{"compound": "Sc3ZrO", "space_group": "Cm", "system": "compare: mixture", "method": "LDA against the same mixture relaxed again", "energy in LDA above the mixture of its competing phases [meV per atom]": -20}
{"compound": "AlB2-type tantalum diboride", "system": "compare: mixture", "method": "LDA against the same mixture relaxed again", "energy in LDA above the mixture of its competing phases [meV per atom]": 27}